otherwise H-covered Si(001)-2×1, band of the symmetric Ge-Si stretch of Si bonded to two Cl and two Ge (mixed with the symmetric Si-Cl stretch of Cl bonded to Si; one mode per cell) at the reacting site after the step SiCl2(g) → SiCl2* (at the two atoms of one dimer (bare Ge and bare Ge)), 2.4 nm² cell | rev-vdW-DF2 (remark: the product may have lower forms; less sure, as it couples to atoms that were held) | harmonic normal-mode frequency: 285 cm⁻¹
zircon-type HfSiO4, pair made of a P substitutional on Si and a Ti substitutional on Hf, charge -2, spin 1/2, about C1 symmetry, nucleus: O with 1 P at 1.57 Å, 1 Hf at 2.10 Å and 1 Ti at 2.55 Å, 2.55 Å from the atom with the most spin | r²SCAN on HSE06 geometries | C_Q(¹⁷O): -5.30 MHz | Voronoi atomic spin population ρ: 0.005 electrons
HfZrO4 (Pc), Al on Zr's site next to Y on Zr's site, polar orthorhombic phase, Hf and Zr in alternate (001) planes, charge -1, spin 1/2, about C1 symmetry, nucleus: Y with 8 O at 2.14 to 3.04 Å, part of the defect, 2.58 Å from the atom with the most spin | r²SCAN on HSE06 geometries (remark: this charge is never the stable one; the isotropic part lacks core polarization) | A_iso(⁸⁹Y): 0.74 MHz | ⁸⁹Y dipolar hyperfine coupling constant T (A∥ = A_iso + 2T): -0.93 MHz
amorphous In-Zn-O with In:Zn = 2:1, In atom (with a share of the trapped electrons; neighbours O at 2.20, 2.26, 2.30 and 2.53 Å; nearest metal Zn at 2.80 Å; 2.45 Å from the defect) at interstitial H (charge -1; as a hydroxyl; nearest metals In at 2.4 Å, In at 2.7 Å, In at 2.7 Å, In at 2.8 Å and Zn at 2.8 Å) | HSE06 on r²SCAN geometries (remark: such values missed their lab check, which had only other elements; a learned potential made the glass; the structure isn't a minimum in HSE06; it may ionize in a larger cell; metals trap two of the electrons, and in HSE06 such forms are almost never as stable as charge +1) | ¹¹⁵In NMR quadrupolar coupling parameter C_Q: -344 MHz | EFG tensor asymmetry: 0.57
bare monoclinic WO3(001), etch step *W + *OH + HCl(g) → *W-Cl + H2O(g) (HCl turning OH into H2O; once the site has reacted with 1 HCl), 1.08 nm² cell | r²SCAN+rVV10 (remark: not checked against measurements; a better way to the gas may need less) | desorption energy (E_des) of the gas-phase product: 2.30 eV
bare diamond(100), with symmetric dimers (2×1), intact adsorbed acetylacetone (enol), coverage 0.99 per nm² | r²SCAN on r²SCAN+rVV10 geometries (remark: at best metastable, as a reacted form is lower) | change in vacuum level on adsorption (after minus before): -0.52 eV
zincblende Si0.5Ge0.5 (No. 216), Fe substitutional on Si, an ordered alloy, charge 0, spin 2, about C3v symmetry, nucleus: Si with 4 Ge at 2.38 to 2.41 Å, 3.96 Å from the atom with the most spin, mean of 6 alike | PBEsol on HSE06 geometries (remark: not a gapped ground state in this method; the isotropic part lacks core polarization) | ²⁹Si isotropic hf coupling (A_xx + A_yy + A_zz)/3: -6.11 MHz | b(²⁹Si) (A∥ = a + 2b): -1.12 MHz
bare Cu(100), O atom (bonded to 4 Cu of the surface) of adsorbed atomic O, coverage 0.99 per nm² | r²SCAN on r²SCAN+rVV10 geometries | Bader atomic charge q(O) in the electronic ground state: -1.06 e | Bader charge of O with the core hole (hole charge included): -0.76 e | number of electrons gained by the adsorbate on core-hole formation from Bader analysis, which overestimates the charge transfer: 0.70
beta-Si3N4 (No. 176), Ir interstitial, defect charge of +3 | r2SCAN | avg. Bader charge (6 N sites, 2.3 Å from defect center): -2.10 e | avg. Bader charge (6 Si sites, 2.8 Å from defect center): 3.06 e | avg. Bader charge (3 N sites, 3.3 Å from defect center): -2.31 e
m-HfO2, Ag substitutional on Hf, charge 0, spin 1/2, about C1 symmetry, nucleus: O with 2 Hf at 2.07 to 2.10 Å and 1 O at 2.36 Å, with the most spin | r²SCAN on HSE06 geometries | C_Q(¹⁷O): -12.0 MHz | Voronoi atomic spin population ρ: 0.719 electrons
c-BN:Si (F-43m) with Si_N on 3.12% of N sites, 2.7×10²¹ cm⁻³, ordered neutral dopants, r2SCAN lattice parameters of the pristine host, site symmetry 3m, spin-orbit coupling neglected | TASK on r²SCAN geometries (remark: not checked against measurements; another form is close in energy, and other methods may prefer it) | calculated lowest minority-spin in-gap impurity band centre, E − E_VBM: 2.03 eV | calculated bottom of the lowest-lying minority-spin impurity band within the bandgap, relative to the VBM: 1.77 eV | calculated E_IB,top − E_VBM for the lowest minority-spin in-gap impurity band: 2.31 eV | electron filling of the lowest-energy minority-spin impurity band in the bandgap: 100 % | Si contribution to the lowest impurity band within the band gap, minority-spin channel: 27 % | fraction of the lowest minority-spin in-gap impurity band localized on the neighbors of Si: 32 %
Co atom inserted into amorphous As2Se3, averaged over the lowest-energy site in each cell | HSE06 on r²SCAN geometries (remark: not checked against measurements; a learned potential made the glass; the guest binds to a flaw of the glass in some cells; charge or spin leaves the guest in some cells; an electronic state is unsure; this method may prefer other sites; inside a band) | (2+/3+) charge transition level above the VBM: -0.17 eV
theta-Al2O3 (No. 12), pair made of a N substitutional on O and a N substitutional on O, charge +1, spin 1/2, on the O site with 3 Al at a mean 1.79 Å and the O site with 3 Al at a mean 1.79 Å, about C2h symmetry, nucleus: Al with 5 O at 1.85 to 2.00 Å and 1 N at 2.04 Å, 2.04 Å from the atom with the most spin, mean of 2 alike | DD-PBE0 on HSE06 geometries (remark: this charge is never the stable one) | ²⁷Al nuclear quadrupole coupling constant (NQCC): 2.63 MHz | Voronoi atomic spin population ρ: -0.002 electrons
zinc-blende BP (F-43m), Na on B's site, charge +1, 1 unpaired electron, Na relaxed off the site, no free-carrier scattering, 1e20 defects/cm³ | r²SCAN + T-matrix and Boltzmann transport (remark: this method missed its lab check on dopants that give free carriers; leaves out scattering by the defect's spin or reorientation; rough, as its spin state depends on the k-points; rough, as an atom is too loosely held to be harmonic; its structure depends on the supercell's size) | mean inverse phonon lifetime at 1.5 THz from the defect mass difference alone: 0.0054 ns⁻¹ | mean inverse phonon lifetime at 2 THz from the defect mass difference alone: 0.018 ns⁻¹ | mean inverse phonon lifetime at 3 THz from the defect mass difference alone: 0.098 ns⁻¹ | mean inverse phonon lifetime at 4 THz from the defect mass difference alone: 0.36 ns⁻¹ | mean inverse phonon lifetime at 6 THz from the defect mass difference alone: 3.4 ns⁻¹ | mean inverse phonon lifetime at 8 THz from the defect mass difference alone: 13 ns⁻¹
amorphous SrTiO3, reaction Sr-O + H2 → Sr-H + H-O of one molecule with one Sr-O bond, at one 2.47 Å bond picked for a low product, with the attacked Sr bonded to 8 O, and the leaving O to 1 Ti and 2 Sr at angles of 102° and 117° to the bond | r²SCAN on r²SCAN+rVV10 geometries (remark: the same calculation in r2SCAN+rVV10 missed its lab check on reaction energies; a learned potential made the glass; other bonds change too; the search is unsure in glasses with a metal; reducing the cations instead may be far more favourable; the attacked bond doesn't fully break) | reaction energy relative to the gas-phase molecule and the pristine glass (negative = exothermic): 0.21 eV
Ti5Si3 (P63/mcm), dissolved Fe, rich limits set by the pure elements or spontaneous vacancies, ignoring other compounds | optB86b-vdW on r²SCAN geometries (remark: not checked against measurements) | activation energy for interstitial diffusion at equilibrium under Ti-rich conditions, referenced to the most stable site: 0.95 eV | activation energy for interstitial diffusion at equilibrium under Si-rich conditions, referenced to the most stable site: 1.64 eV
SiH2SiH2* → 2 SiH2* over Cl-covered, Si-terminated Mo3Si(110) at an Cl density of 4.4 nm⁻², cell cross-section 1.35 nm^2 | harmonic transition-state theory on rev-vdW-DF2 (remark: this method missed its lab check on clean surfaces' barriers; the barrier may be too high, as the path starts above the reactants' lowest state; no saddle was found on the path) | base-10 logarithm of the forward reaction rate constant in s⁻¹ at 200 °C: 6.6 | base-10 logarithm of the forward reaction rate constant in s⁻¹ at 300 °C: 7.8 | base-10 logarithm of the forward reaction rate constant in s⁻¹ at 400 °C: 8.7 | common logarithm of the rate constant of the back reaction in s⁻¹ per site, at 300 °C and unit coverages: 5.0
amorphous Ga-Zn-O with Ga:Zn = 1:5, Zn atom (bonded to 4 O; 3.97 Å from the defect) at an O vacancy holding one H (charge -1; as H on metal; the missing O was bonded to 2 Ga and 1 Zn; nearest metals Ga at 1.4 Å, Ga at 1.6 Å, Zn at 1.7 Å, Zn at 3.2 Å and Zn at 3.3 Å) | LAK on r²SCAN geometries (remark: such values missed their lab check; a learned potential made the glass; it may ionize in a larger cell; metals trap two of the electrons, and in HSE06 such forms are almost never as stable as charge +1) | ⁶⁷Zn quadrupole coupling constant (C_Q): 20.4 MHz
GeSe2 glass, reaction Se-Se + HBr → Se-Br + H-Se of one molecule with one Se-Se bond, at one 2.34 Å bond picked for a low transition state and for a low product, with the attacked Se bonded to 1 Se and 1 Ge, and the leaving Se to 1 Se and 1 Ge at an angle of 101° to the bond | transition-state theory on r²SCAN+rVV10 (remark: not checked against measurements; a learned potential made the glass; other bonds change too; the highest of 2 saddles; counted from a lower form of the glass; no tunnelling or back reaction) | log10(r/s⁻¹) for the per-bond rate r at 400 °C and an equilibrium gas pressure of 1 bar: 0.8 | log10(r/s⁻¹) for the per-bond rate r at 900 °C and an equilibrium gas pressure of 1 bar: 3.2
amorphous Ga-Zn oxide (Ga:Zn = 5:1), O atom (neighbours Ga at 1.91 Å (which has 4 O), Ga at 1.93 Å (5 O), Ga at 1.99 Å (5 O)), defect-free, quenched sample 2, 1 eV broadening, energy scale calibrated to ZnO's measured peak | r²SCAN with half a core hole (remark: not checked against measurements; a learned potential made the glass) | O K-edge absorption cross section at the 1st of 3 peaks: 1.26 Mb | O K-edge XANES peak height (absolute cross section, 2nd of 3 peaks): 0.92 Mb | O K-edge XAS peak height (absolute cross section, 3rd of 3 peaks): 0.58 Mb
gas-phase dissociation Ge(dmae)2 → Ge(dmae) + dmae, dmae: 2-dimethylaminoethoxo | B2GP-PLYP-D3(BJ)//ωB97X-D3(BJ) (remark: not checked against measurements) | BDE at 0 K: 4.26 eV
β-phase ZrF4(100), ligand transfer F* + TiCl4 → Cl* + TiFCl3, which hands Cl to a top Zr atom (originally bonded to 6 F; already with 2 Cl in place of as many F), 1.54 nm^2 surface supercell | ωB97M-V//r²SCAN+rVV10 (remark: not checked against measurements; other bonds change too) | reaction energy from the separated reactants to the separated products: 0.20 eV | reaction energy with products still adsorbed, relative to the separated reactants: -0.95 eV | desorption energy (E_des) of the gas-phase product: 1.15 eV
NiSi(010) (clean surface, Pnma indexing, b = shortest axis), Cr atom (bonded to 6 C) of intact adsorbed Cr(CO)6, 0.89 nm⁻² coverage | r²SCAN+rVV10 (remark: the thin slab distorts; the surface is metastable, as it has a lower form; at best metastable, as a reacted form is lower) | smallest bonded Cr–C distance: 1.87 angstrom | longest Cr–C bond length: 2.10 angstrom | perpendicular height above the outermost heavy atom of the adsorbate-free substrate: 3.0 angstrom
oxygen in-diffusion at the N-terminated ε-TaN(10-11) surface, weakest-bound of 4 O adatoms per supercell (4.8 atoms/nm²), from its preferred subsurface site in the top 2.15 Å to its preferred site 2.15 to 4.3 Å below the surface, others still adsorbed | r²SCAN+rVV10 + harmonic transition-state theory on rescaled rev-vdW-DF2 geometries and vibrations (remark: not checked against measurements; metastable, as a structure with another adatom moved lies lower; the saddle leads to a state with a displaced host atom) | log₁₀(k/s⁻¹) at 200 °C: -17.2 | log₁₀(k/s⁻¹) at 300 °C: -11.9 | log₁₀(k/s⁻¹) at 400 °C: -8.1
reaction C2H2* → 2 CH* on Si/Ti-terminated C54-TiSi2(131) (axes a < b < c) | harmonic transition-state theory on optB88-vdW//rev-vdW-DF2 (remark: the same calculation in rev-vdW-DF2 missed its lab check on barriers) | base-10 logarithm of the forward reaction rate constant in s⁻¹ at 200 °C: 2.1 | base-10 logarithm of the forward reaction rate constant in s⁻¹ at 300 °C: 4.0 | base-10 logarithm of the forward reaction rate constant in s⁻¹ at 400 °C: 5.4 | common logarithm of the rate constant of the back reaction in s⁻¹ per site, at 300 °C and unit coverages: 2.0 | log10 of the reaction probability per gas-surface collision at 300 °C: 0.0
InGaZnO4 (P2/m), Sn on Ga's site next to a vacancy of Ga, with its cations ordered, net spin 1 μB at charge +1 and 2 μB at charge 0, in a metastable form at charge +1 | r2SCAN (remark: may be a broken-symmetry spin state; one charge is never the lowest (negative U); the spin is unsure; one charge would lose its carrier to a band; from an extrapolated curve; such barriers missed their lab check, and real ones can be far lower) | classical activation energy for hole capture at charge 0, from the CC diagram: 0.18 eV | nonradiative hole capture barrier in the Marcus approximation, charge state 0 before capture: 0.18 eV
diffusion of the interstitial B along the (112)[1-10] symmetric tilt grain boundary in C11b MoSi2 | PBEsol (remark: not checked against measurements) | E_seg relative to the same defect in bulk MoSi2 (negative = bound): -1.48 eV
rutile SnO2 (No. 136), Au substitutional on Sn, total magnetic moment 0 μB for q = +1 and 1 μB for q = 0 | DD-r²SCAN (remark: such values missed their lab check) | PL FWHM (0 K, hole capture, initial charge 0): 0.58 eV
PtSSe/PtSe2 heterobilayer (top/bottom) in AbC/AcB stacking, upper layer S-Pt-Se bottom to top, atomic planes listed from the bottom, A/B/C for anions, layers strained to share one in-plane unit cell | rev-vdW-DF2 with spin-orbit coupling (remark: not checked against measurements) | VBM relative to the vacuum level above (at 0.24 of the way from Γ to K): -4.851 eV | share of the VBM partial charge density in layer 1 from the bottom: 69 % | share of the VBM partial charge density in layer 2 from the bottom: 31 % | vacuum-aligned CBM (top-side vacuum, 0.50 of the way from Γ to M): -4.470 eV | contribution of layer 1 from the bottom to the conduction band minimum: 26 % | contribution of layer 2 from the bottom to the conduction band minimum: 74 %
gaseous RuHCl2, name: dichlorohydridoruthenium | binary-encounter-Bethe (BEB) theory on G0W0 levels//ωB97X-D3(BJ) (remark: not checked against measurements) | maximum total electron-impact ionization cross section: 12.8 Å² | electron energy at the ionization cross section maximum: 71 eV
the aqueous equilibrium [Ce(C3H3O4)(OH)(H2O)6]²⁺ + C3H2O4²⁻ ⇌ [Ce(C3H2O4)2(H2O)4] + 3 H2O, ligand, in any protonation state: malonate | ωB97M-V/C-PCM//B3LYP-D4 with no outer waters (remark: the same calculation in ωB97M-V/SMD missed its lab check) | log10 of the complex formation constant at 25 °C: 28.6
aqueous cleavage of the Si-C bond of SiF3-C≡CH (a cluster model of a low-k film, as made or after a plasma) by water, associative reaction in pure water with 3 more waters included explicitly | LC-ωPBE-D3(BJ)/SMD//B3LYP-D4 (remark: this method missed its lab check; no saddle was found, so a constrained structure stands in for it; in ωB97M-V/SMD it lies below a neighboring minimum, so is no barrier from that side) | activation free energy from the separated reactants to the first transition state (Si–O bond formation) at 25 °C: 18.6 kJ mol⁻¹